At the r2SCAN level, Ba1 La1 Na3 O4 in Cm shows a ρ$_{calc}$ of 4.33 g/cm^3, an energy relative to the most stable decomposition products of 33 meV atom⁻¹ and a cohesive energy of the solid of 4.61 eV per atom.
According to r2SCAN+rVV10, Cu3Au-type Pt$_{3}$Pb has a ρ$_{calc}$ of 19.46 g/cm^3, an energy relative to the most stable decomposition products of 17 meV atom⁻¹, a cohesive energy of the solid of 5.49 eV per atom and a total DOS at the Fermi energy of 0.29 per eV per atom.